antifluorite magnesium silicide, neutral vacant Mg site, 24-atom host supercell, Si-rich regime
functional: SCAN
remark: doubtful
formation energy: 1.81 eV

N₃Nb₂V (Pmn2₁), neutral vacant Nb site (site 1 of 2), 24-atom cell, μ_i = μ_i(pure element)
functional: SevenNet-0+D3(BJ) (machine-learned potential)
formation energy: 3.29 eV

ordered Ta₀.₂₅Nb₀.₇₅C (P6̄m2), neutral interstitial B, 32-atom cell, μ_i = μ_i(pure element)
functional: MACE-MPA-0 (machine-learned potential)
formation energy: 1.85 eV

BiSbSe2Te, neutral Se vacancy (next to 2 Bi and 1 Sb) in a sheet, 20-atom cell, from the pure elements
functional: DFT-PBEsol
formation energy: 1.35 eV

ordered ZnS₀.₅Se₀.₅ (P4̄m2), neutral S-on-Se antisite defect, 32-atom cell, μ_i = μ_i(pure element)
functional: DFT (LDA)
remark: doubtful: it includes the strain energy of another functional's geometry
formation energy: -0.40 eV

Hf₂O₈TiZr (I4̄), neutral Zr-on-Hf antisite defect (4-fold site), 24-atom cell, μ_i = μ_i(pure element)
functional: DFT-PBEsol
remark: doubtful
formation energy: 0.30 eV

rock-salt PbTe (Fm-3m), neutral Te vacancy, 32-atom cell, Te-rich
functional: DFT-PBE
remark: doubtful: it includes the strain energy of another functional's geometry
formation energy: 2.04 eV

Ni₃PtSi₄ (Amm2), neutral vacant Si site (6-fold site), 32-atom cell, μ_i = μ_i(pure element)
functional: DFT-PBEsol
formation energy: 1.44 eV

ordered Si₀.₅Ge₂.₅N₄ (Pm), neutral interstitial Cu, 28-atom cell, μ_i = μ_i(pure element)
functional: DFT (LDA)
remark: doubtful: it includes the strain energy of another functional's geometry
formation energy: 3.22 eV

SrGa2Al2 (Imm2), neutral Ga interstitial, 25-atom cell, from the pure elements
functional: PBE+D3(BJ)
remark: doubtful: it includes the strain energy of another functional's geometry
formation energy: 2.14 eV

Ba3ZrTi2O9 (Amm2), neutral Ba vacancy (site 1 of 2), 30-atom cell, from the pure elements
functional: MS2
remark: doubtful: it includes the strain energy of another functional's geometry
formation energy: 9.21 eV

Mg2ZnO3 (P21/m), neutral O vacancy (next to 5 Mg and 1 Zn), 24-atom cell, from the pure elements
functional: DFT (LDA)
formation energy: 6.65 eV